{"compound": "clean (110)-oriented GaSb surface", "system": "reaction Si (adatom) + Ga (top layer) → Si (top layer) + Ga (adatom) (an adatom's exchange into the top layer), periodic surface cell, 1.58 nm²", "method": "RPBE//r²SCAN+rVV10", "remark": "not checked against measurements", "transition-state energy relative to an intermediate [eV]": 0.61, "energy barrier of the reverse step [eV]": 1.32}
{"compound": "hydrogen-passivated silicon (110) surface outside the reaction site", "system": "reaction SiH3Cl(g) → SiH2Cl* + H* (dissociative adsorption) at two bonded surface atoms (bare Si and bare Si), periodic surface cell, 1.25 nm²", "method": "RPBE//r²SCAN+rVV10", "remark": "r2SCAN+rVV10 missed its lab check on barriers", "activation barrier relative to the adsorbed state [eV]": 0.19, "apparent activation energy (TS relative to the separated reactants) [eV]": 0.32, "energy barrier of the reverse step [eV]": 1.95, "max(E_j − E_i) over all states i and later states j of the reaction path [eV]": 0.32}
{"compound": "hydroxylated (101) surface of α-cristobalite SiO2, 4.9 OH nm⁻², all single silanols", "system": "reaction O-GaEt2* → O-GaHEt* + CH2=CH2 (β-hydride elimination; following O-H* + GaEt3 → O-GaEt2* + C2H6; the grafted Ga is bonded to one O and one OH of the surface), periodic surface cell, 1.63 nm²", "method": "rev-vdW-DF2//r²SCAN+rVV10", "remark": "not checked against measurements", "forward activation energy [eV]": 1.94, "energy barrier of the reverse surface reaction, from adsorbed products [eV]": 0.69}
{"compound": "H-covered Si0.5Ge0.5(001), 2×1 reconstructed", "system": "reaction H* + H* → H2(g) (recombinative desorption) at the two atoms of one dimer (Si-H and Si-H), periodic surface cell, 2.46 nm²", "method": "ωB97M-V//r²SCAN+rVV10 with a CCSD(T) cluster correction", "remark": "r2SCAN+rVV10 missed its lab check on barriers; one random arrangement of the alloy", "forward activation energy [eV]": 2.91, "energy barrier of the reverse surface reaction, from adsorbed products [eV]": 0.74}
{"compound": "clean, unfunctionalized surface of amorphous Al2O3", "system": "reaction MoOCl4 → MoOCl3* + Cl*, simulation cell cross-section 1.11 nm²", "method": "HSE06-D3(BJ)//r²SCAN+rVV10", "remark": "r2SCAN+rVV10 missed its lab check on barriers; one patch of a glass that a learned potential made; the adsorbed molecule has a nearly broken bond", "activation energy from the adsorbed state [eV]": 1.17}